r²SCAN run on germanium at the Σ11 (332)[1-10] symmetric tilt boundary of body-centered cubic Mo, substitutional at the most open Mo site, one solute per 0.93 nm² (remark: this method missed its lab check) finished: solute segregation energy, referenced to a substitutional site in bulk Mo (negative values favour segregation) = -0.24 eV